crystal, symmetry, system, functional, remark, result
"transfer of H from adsorbed Rh(Me-amd)(CO)2 to the surface, giving Rh(CH3NC(CH3)NCH2)(CO)2* and H*, on Rh(111) carrying 5.1 C2H5 per nm²", -, "1.57 nm² cell, Me-amd: N,N'-dimethylacetamidinate", optB88-vdW//rev-vdW-DF2, the same calculation in rev-vdW-DF2 missed its lab check on clean surfaces' barriers; any barrier to entering the layer is left out, ETS − E(gas-phase reactant) -0.36 eV
V_O near the interface of orthorhombic HfO2 with its (100) face on amorphous SiO2, -, "1.8 Å into the orthorhombic HfO2 from interface 1, total charge 0, reaction: the O vacancy + H2 → 2 H on its cations", r²SCAN+rVV10, one path at one site in one model; an end point may not be fully relaxed; the path dips below its end; not checked against measurements, ΔEFS vs. neutral site + H2(g) -1.23 eV
Al(CH3)3 on Cl/Mo(110) at an Cl precoverage of 8.0 atoms/nm², -, supercell area of 1.12 nm², rev-vdW-DF2, -, Bader net charge Q_ads 0.01 e; adsorption-induced work function shift Δφ 0.25 eV; highest unscaled harmonic adsorbate frequency ω_max 3005 cm^-1
"a-InGaZnO4 (low density, 4.75 g/cc)", -, O atom (of those within 4 Å) whose 1s level changes most at an O vacancy (charge +2), r²SCAN with half a core hole, such values missed their lab check; a learned potential made the glass; some sites aren't minima in HSE06; some sites include a lasting rearrangement of the glass, "site-averaged oxygen K-edge X-ray absorption onset for the 3 atoms bound to 3 indium and 1 zinc (taken at 0.25 Mb after 1 eV broadening and calibration to the experimental peak of ZnO) 530.78 eV; site-averaged oxygen K-edge X-ray absorption onset for the 6 atoms bound to 1 indium and 2 gallium (taken at 0.25 Mb after 1 eV broadening and calibration to the experimental peak of ZnO) 531.94 eV; site-averaged O K-edge XANES onset energy (5 sites with 1 In, 1 Ga, and 1 Zn nearest neighbors, 0.25 Mb cross-section criterion, 1 eV broadening, energy scale aligned with the measured ZnO peak) 531.95 eV; O K-edge XAS centroid (528–548 eV, 1 eV broadening, calibrated to the measured ZnO peak, averaged over 36 sites) 538.73 eV; lowest of 36 site-resolved oxygen K-edge absorption centroids (taken from 528 to 548 eV, spectra broadened by 1 eV and calibrated to the experimental ZnO peak) 538.13 eV; spectral centre of mass of the O K-edge absorption (528 to 548 eV, 1 eV smearing, calibrated using the measured peak of ZnO, maximum among 36 sites) 539.35 eV"
1L CuAlP2Se6 (CuInP2S6 prototype), -, "relaxed from a polar start, dipole pointing up", r2SCAN meta-GGA, not checked against measurements; another form is lower than the polar one, lattice parameter a 6.321 angstrom; separation of the two outermost atomic planes 3.39 angstrom; out-of-plane dipole moment per unit area P_2D (positive upward) 4.75 pC/m; ΔV (vacuum above minus vacuum below) 0.537 V
gaseous CCl3O, -, name: trichloromethoxy radical, G0W0@ωB97X-D3(BJ)//ωB97X-D3(BJ), not checked against measurements, "ionization energy of occupied level 13, counted from the highest, degenerate levels grouped 17.0 eV; ionization energy of occupied level 14, counted from the highest, degenerate levels grouped 17.2 eV; ionization energy of occupied level 15, counted from the highest, degenerate levels grouped 17.5 eV; ionization energy of occupied level 16, counted from the highest, degenerate levels grouped 17.5 eV; ionization energy of occupied level 17, counted from the highest, degenerate levels grouped 18.0 eV; ionization energy of occupied level 18, counted from the highest, degenerate levels grouped 20.4 eV"
amorphous SiCN:H with a hydrogen content of 21 at.% (simulation cell Si46N32C26H28), -, "reaction Si-H + HBr → Si-Br + H2 of one molecule with one Si-H bond, at one 1.49 Å bond picked for a low transition state, with the attacked Si bonded to H at 1.49, N at 1.77, C at 2.01 and C at 2.08 Å, and the leaving H to 1 Si", r²SCAN on r²SCAN+rVV10 geometries, the same calculation in r2SCAN+rVV10 missed its lab check on reaction energies; the glass is a bond-switching model; this glass's gap and easiest reactions may be those of defects; the molecule splits at another bond first, "energy change on reaction (starting from the free gas and the empty glass, by-product lost to the gas phase, negative if energetically favoured) -0.50 eV"
gaseous As(OH)(OiPr)2⁺, -, "doublet, cation of: hydroxydiisopropoxyarsine", ωB97X-D3(BJ), -, zero point energy (ZPE) 5.763 eV
zinc-blende SiGe, F-43m, "Hg on Si's site, an ordered alloy, charge +1, spin 3/2, about Td symmetry, nucleus: Si with 4 Ge at 2.40 Å, 6.8 Å from the atom with the most spin, mean of 12 alike, the lower in isotropic coupling's size of 2 such", HSE06 hybrid DFT, the ground state is unsure; probably depends on the cell's size; sensitive to the k-mesh; the isotropic part lacks core polarization, ²⁹Si HFC Axx (principal value of smallest magnitude) 0.10 MHz; middle principal silicon-29 HFC value by magnitude 0.48 MHz; ²⁹Si principal hyperfine coupling constant of largest magnitude 0.53 MHz
the reaction SiH4* → SiH3* + H* on Ir(211) precovered with 1.6 hfac per nm², -, "1.82 nm² cell, hfac: hexafluoroacetylacetonate", harmonic transition-state theory on r²SCAN+rVV10//rev-vdW-DF2, "the same calculation in rev-vdW-DF2 missed its lab check on clean surfaces' barriers; the saddle is mainly another motion than the bond's breaking; may be too fast, as any rise to the separated fragments isn't counted; a reactant or product has no intact minimum", "log10 γ (reaction probability per gas-phase collision with the surface, no blocking by the layer, 300 °C) -1.5"
AlN (aluminum nitride), -, "Sc–Mg complex (Sc_{Al}–Mg_{Al}), charge 0, spin 1/2, about Cs symmetry, nucleus: Al with 4 N at 1.87 to 1.90 Å, 1.9 Å from the atom with the most spin", DD-PBE0 on HSE06 geometries, -, ²⁷Al CQ 5.44 MHz; Voronoi spin population of the atom -0.006 electrons
Cu(CH3N(CH3)CH2C(CH3)O)(dmap) adsorbed on Al/Cu-terminated θ-CuAl2(101), -, dmap: 1-dimethylamino-2-propoxide, rev-vdW-DF2, a bond is so stretched that an adsorbate may be little more than its pieces, shortest Cu–Al bond length between adsorbate and surface 2.48 angstrom; shortest bond from adsorbate Cu to surface Cu 2.51 angstrom; shortest O–Al bond length between adsorbate and surface 1.84 angstrom; shortest C–Al bond length between adsorbate and surface 2.07 angstrom; shortest O–Cu bond length between adsorbate and surface 2.21 angstrom; max. C-C bond length (adsorbate) 1.53 angstrom
Ni diffusion along the (10-12)[1-210] symmetric tilt grain boundary in hcp Ru, -, -, DFT (PBEsol), the same calculation in r2SCAN missed its lab check; may depend on the cell's width, "minimum activation energy over directions, referenced to bulk diffusion -0.96 eV; lowest grain-boundary diffusion activation energy relative to bulk, including the segregation energy -1.55 eV"
SiC (silicon carbide), P6_3mc, "Cu interstitial at the (4,4) quadruple Shockley stacking fault on the (0001) plane, polytype 4H, Zhdanov numbers along the outward normal of the Si face, net charge +1", HSE06 on r²SCAN geometries (VASP), not checked against measurements; uncertain by about 0.01 eV from the potential step across the fault, "ΔE_seg, lowest-energy site close to the fault middle, measured from the energetically favoured side of the polar fault, negative when bound 0.051 eV"
TiSi2 (titanium disilicide), Cmcm, "diffusion of interstitial N, slowest axis ∥ [010]", r²SCAN + harmonic transition-state theory, not checked against measurements; an unconverged hop may be higher, "log₁₀ D (D in m²/s) at 100 °C -25.6; log₁₀ D (D in m²/s) at 400 °C -16.8; log₁₀ D (D in m²/s) at 800 °C -12.7; diffusion activation energy Q (from the slope of the Arrhenius plot at 400 °C) 1.47 eV; log10 D0 (D0 in m²/s, T = 400 °C) -5.8"
clean GaN(10-10) slab, -, "surface Ga atom (bonded to 3 N, and to F of the adsorbate; 0.1 Å below the adsorbate-free surface's top heavy atom; Ga-N 1.89 to 1.99 Å, Ga-adsorbate F 1.92 Å) beside intact adsorbed WF6, adsorbate coverage of 1.01 per nm²", r²SCAN ΔSCF on r²SCAN+rVV10 geometries, "its lab check passed, but had no case like this; partly dissociated, with a bond stretched by over 18%; its calibration, in a metal, may not carry over", "EB(Ga 2p3/2) (adsorbate-free surface E_vac = 0, calibrated to one experimental line) 1122.77 eV"
reactant complex for gas-phase oxidative addition of Si2H6 to RhCl3 to give Rh(SiH3)2Cl3, -, S = 0, PBE0-D3(BJ)//ωB97X-D3(BJ), not checked against measurements; a ground state's spin is unsure, ΔH(298 K) relative to separated reactants -88.7 kJ mol⁻¹
Hf2Si2O5N2 with an amorphous structure, -, "reaction Si-O + HBr → Si-Br + H-O of one molecule with one Si-O bond, one representative site, d(Si–O) = 1.67 Å, ∠Si–O–Si = 129°, attacked Si bound to 2 O + 2 N, leaving O to 2 Si", transition-state theory on r²SCAN+rVV10, "not checked against measurements; a learned potential made the glass; other bonds change too; the highest of 2 saddles; includes the molecule's move from another atom, where it may react more easily; no tunnelling or back reaction", "log10 prefactor (s⁻¹, incl. ZPE term, 25 °C) 13.2; log10 prefactor (s⁻¹, incl. ZPE term, 400 °C) 12.7; log10 prefactor (s⁻¹, incl. ZPE term, 900 °C) 12.6"
α-alumina, -, "Zn–Ga complex (Zn_{Al}–Ga_{Al}), charge state -1", r2SCAN meta-GGA, "such values missed their lab check, which had only other elements", "initial-state shift in Al 2p core-electron binding energy (ΔCEBE) from its perfect-crystal value, for a single atom 2.7 Å from the defect center -0.48 eV; initial-state shift in Al 2p core-electron binding energy (ΔCEBE) from its perfect-crystal value, for a single atom 2.8 Å from the defect center -0.65 eV; initial-state Al 2p core-level binding-energy shift relative to the perfect crystal, averaged over 2 atoms 3.6 Å from the defect center -0.46 eV"
luzonite-type AlGa3As4, -, "Ga-site Ca (Ca_{Ga}), ordered alloy", r2SCAN meta-GGA, -, "Ca–As nearest-neighbour bond length for charge 0 2.76 angstrom; off-center distance of the Ca dopant, charge state 0 0.43 angstrom; Ca–As nearest-neighbour bond length for charge -1 2.74 angstrom; off-center distance of the Ca dopant, charge state -1 0.05 angstrom"
amorphous Ga-Zn oxide (Ga:Zn = 1:1), -, "O atom (neighbours Ga at 1.81 Å (which has 4 O), Ga at 1.82 Å (4 O), Zn at 2.10 Å (4 O); 2.58 Å from the defect) at interstitial H (charge -1; as H on metal; nearest metals Zn at 1.7 Å, Zn at 1.7 Å, Ga at 3.1 Å, Ga at 3.2 Å and Ga at 3.4 Å)", r²SCAN ΔSCF, "not checked against measurements; a learned potential made the glass; usually not the lowest form at this charge; without the cell's charged background, about 0.2 eV higher per unit of positive charge", O 1s binding energy relative to the average for oxygen in the defect-free film -0.28 eV
combined attack of H3PO4(aq) and H3O⁺(aq) that cleaves the Si–N bond in silicon nitride modeled as the cluster Si(NH2)2F-N(SiH3)2, -, "3 additional explicit water molecules, 1 M preassociated etchant, associative pathway", ωB97M-V/SMD//B3LYP-D4, "this method missed its lab check; the change with temperature is unreliable; probably overstates the barrier, as another protonated group would leave first; ωB97M-V's Si-N barriers are far below those from measured etch rates", Gibbs energy of activation at 80 °C taken as the largest increase from the reactants or any preceding minimum 34.3 kJ mol⁻¹; log10(k_Eyring/s⁻¹) per bond at 80 °C with 1 mol/L pre-associated etchant 7.8; Gibbs energy of activation at 160 °C taken as the largest increase from the reactants or any preceding minimum 37.1 kJ mol⁻¹; log10(k_Eyring/s⁻¹) per bond at 160 °C with 1 mol/L pre-associated etchant 8.5
ZrSiO4 (zirconium silicate), I4_1/amd, "vacancy–Y complex (V_{O}–Y_{Zr}), charge 0, spin 1/2, about Cs symmetry, nucleus: Zr with 8 O at 2.11 to 2.28 Å, 3.66 Å from the atom with the most spin", HSE06 hybrid DFT, this charge is never the stable one; the isotropic part is numerically unsure by about 3 MHz; the isotropic part lacks core polarization, isotropic ⁹¹Zr HFCC -15.9 MHz
amorphous In-Ga mixed oxide with a molar In-to-Ga ratio of 1:2, -, "O atom (bonded to 2 Ga; to 3 Ga without the defect; 2.77 Å from the defect) at an O vacancy with one H 3.4 Å away (charge +1; as H on metal; the missing O was bonded to 1 In and 3 Ga; the metals nearest to the vacant site are Ga at 1.8 Å, Ga at 2.0 Å, Ga at 2.2 Å, In at 2.7 Å and Ga at 3.3 Å)", HSE06 on r²SCAN geometries, such values missed their lab check; a learned potential made the glass, ¹⁷O quadrupole coupling constant (C_Q) 4.54 MHz